According to DFT-r2SCAN, the (100) surface of BaPd2SnSb (space group No. 129) (7.0 Å film) has a work function Φ of 3.53 eV.

At the DFT-r2SCAN level, the (110) surface of TiNb2Sn (space group F-43m) (7.0 Å film) shows a work function Φ of 4.34 eV.

According to DFT-PBEsol, the (100) surface of Sc3SnO (space group No. 127) (12.3 Å film) has a work function Φ of 2.77 eV.

According to DFT-r2SCAN, the (100) surface of TiPtSi2 (space group No. 31) (8.0 Å film) has a work function Φ of 4.42 eV.